| Crystal | Case | Theory | Remark | Stable defect charge from VBM to CBM of amorphous InGaZnO<sub>4</sub> [e] |
|---|---|---|---|---|
| missing O atom near the interface of amorphous HfO<sub>2</sub> with amorphous InGaZnO<sub>4</sub> | 0.8 Å deep in the a-HfO<sub>2</sub> layer measured from interface 1, bonded to 1 Ga, 2 Hf and 1 Zn | DFT (r2SCAN) | one site in one model; shallow levels aren't counted; a nearby site is lower; a lower state of another sort isn't counted; includes a wider rearrangement of the stack; a lower structure may be missing | 2 |